First-principles data

formula  symmetry  case  theory  remark  result
monoclinic hafnium oxide  -  Co at an interstitial site (Co_{i}), charge +2, spin 1/2, about Ci symmetry, nucleus: O with 1 Co at 1.89 Å and 3 Hf at 2.15 to 2.22 Å, 1.89 Å from the atom with the most spin, mean of 2 alike  r2SCAN on HSE06 geometries  -  electric quadrupole interaction constant eQV_zz/h of O-17 -3.91 MHz; atomic spin population (Voronoi partitioning) -0.024 electrons
corundum (alumina)  -  Zr substituting for Al (Zr_{Al}), charge 0, spin 1/2, about C1 symmetry, nucleus: O with 3 Al at 1.80 to 1.95 Å and 1 Zr at 2.07 Å, 2.07 Å from the atom with the most spin  r2SCAN on HSE06 geometries  -  electric quadrupole interaction constant eQV_zz/h of O-17 2.29 MHz; atomic spin population (Voronoi partitioning) 0.069 electrons
low quartz (silica)  -  As-N pair (As_{Si}–N_{O}), charge -1, spin 1/2, about C1 symmetry, nucleus: O with 1 Si at 1.60 Å and 1 As at 1.95 Å, 1.95 Å from the atom with the most spin  HSE06  this charge is never the stable one; the sign means little, as η is near 1  electric quadrupole interaction constant eQV_zz/h of O-17 -4.74 MHz; η_Q 0.97
monoclinic IGZO (InGaZnO4)  No. 10  N-vacancy pair (N_{O}–v_{In}), Ga and Zn ordered in rows, charge 0, spin 1, on the In site with 6 O at a mean 2.19 Å and the O site with 1 Ga and 3 In at a mean 2.15 Å, about C1 symmetry, nucleus: O with 1 Zn at 2.02 Å and 3 In at 2.13 to 2.17 Å, 2.97 Å from the atom with the most spin  r2SCAN on HSE06 geometries  -  electric quadrupole interaction constant eQV_zz/h of O-17 0.76 MHz; atomic spin population (Voronoi partitioning) 0.034 electrons